First-principles data

Calculations on MgPt<sub>4</sub>CuAl<sub>2</sub> in R-3m, No. 166 with DFT (r2SCAN) yield an interband ε<sub>2</sub> at 3 eV of 11 and an interband ε<sub>2</sub> at 5 eV of 5.2.

With DFT (r2SCAN), we obtain for Hf<sub>6</sub>CrIn<sub>2</sub> in P-62m, No. 189 a mean atomic volume of 21 A^3/atom.